DFT results

- NbWS<sub>3</sub>Se, neutral S on the Se site in a sheet, 36-atom cell: rev-vdW-DF2 (remark: doubtful) work function 5.99 eV
- triclinic BaSiTe<sub>3</sub> (P-1): MACE-MPA-0+D3(BJ) (machine-learned potential) energy of formation -0.71 eV/atom
- tetragonal Nb<sub>5</sub>Cu(110) surface (P4/mmm), 7.0 Å film: DFT-r2SCAN density of states within about 0.2 eV of the Fermi level 1.135 states/eV per atom
- tetragonal ZnGa<sub>2</sub>SiAs<sub>4</sub> (I-42m): TASK hole mass (harmonic mean over directions) 0.231 m_e
- Ca2HfIr3 (P63/mmc), neutral Ca vacancy, 36-atom cell, from the pure elements: SevenNet-0 (machine-learned potential) defect formation energy 2.41 eV
- monoclinic BaPt<sub>2</sub>Sb<sub>2</sub>(110) surface (C2/m), 9.5 Å film: DFT-r2SCAN surface energy 0.62 J/m2
- monoclinic Rh<sub>3</sub>PtGa<sub>2</sub> (P2/m), neutral O interstitial, 24-atom cell, from the pure elements: DFT-HSE06 (remark: doubtful: it includes the strain energy of another functional's geometry) defect formation energy 1.16 eV
- monoclinic Cu<sub>3</sub>Ga<sub>3</sub>Se<sub>2</sub>Te<sub>4</sub> (Cc), neutral Te vacancy defect (site 4 of 4), 24-atom cell, from the pure elements: DFT-HSE06 (remark: doubtful: it includes the strain energy of another functional's geometry) defect formation energy 2.40 eV